Simulation summary

trigonal SnGe4Si [P3m1] by PET-MAD-S 1.6 (machine-learned potential) -> elastic tensor component C44 30.59 GPa, Poisson's ratio (Voigt–Reuss–Hill average) 0.266, Vickers hardness HV from an empirical formula 5.104 GPa, longitudinal wave speed cL in a polycrystal 4.624 km s⁻¹, shear sound speed (polycrystalline) 2.610 km s⁻¹, Debye temperature (elastic) 298.0 K
rhombohedral ordered InP0.5Sb0.5 [R3m] by SevenNet-0 (machine-learned potential) -> elastic tensor component C44 9.77 GPa
tetragonal RuNi6Al7 [P4/mmm] by MACE-MPA-0 (machine-learned potential) -> elastic tensor component C44 111.2 GPa, Poisson's ratio (Voigt–Reuss–Hill average) 0.302
trigonal In3SbBi2 [P3m1] by SevenNet-l3i5 (machine-learned potential) -> elastic tensor component C44 9.71 GPa
CdI2-type MgI2 [P-3m1] by vdW-DF-cx -> elastic tensor component C44 7.63 GPa, Poisson's ratio (Voigt–Reuss–Hill average) 0.241
trigonal ordered Mg0.5Zn0.5S0.5Se0.5 [P3m1] by r²SCAN+D3(BJ)-ATM -> elastic tensor component C44 18.96 GPa, Poisson's ratio (Voigt–Reuss–Hill average) 0.338, longitudinal wave speed cL in a polycrystal 5.061 km s⁻¹, shear sound speed (polycrystalline) 2.505 km s⁻¹, Debye temperature (elastic) 296.4 K
tetragonal ordered NaTa0.5Nb0.5O3 [P4/mmm] by DFT (PBEsol) -> elastic tensor component C44 77.64 GPa, highest Γ-point phonon frequency of the simulation cell 921.6 1/cm, Poisson's ratio (Voigt–Reuss–Hill average) 0.264, longitudinal wave speed cL in a polycrystal 7.895 km s⁻¹, shear sound speed (polycrystalline) 4.470 km s⁻¹, Debye temperature (elastic) 641.3 K
rhombohedral ScGaAl2O6 [R3] by MACE-MPA-0 (machine-learned potential) -> elastic tensor component C44 90.37 GPa, Poisson's ratio (Voigt–Reuss–Hill average) 0.288, longitudinal wave speed cL in a polycrystal 8.597 km s⁻¹, shear sound speed (polycrystalline) 4.687 km s⁻¹, Debye temperature (elastic) 727.4 K